DFT results

- amorphous InGaZnO4 (cooled at 270 K/ps), mean spectrum of 8 random O atoms, defect-free, quenched sample 8, 1 eV broadening, energy scale calibrated to ZnO's measured peak: r2SCAN with half a core hole (remark: such values missed their lab check; a learned potential made the glass) onset of the O K-edge absorption (where the cross-section reaches 0.25 Mb) 531.61 eV, centroid of the O K-edge absorption (over 528 to 548 eV) 538.54 eV, peak energy of the O K-edge absorption (1st of 2 peaks) 534.4 eV, peak energy of the O K-edge absorption (2nd of 2 peaks) 537.8 eV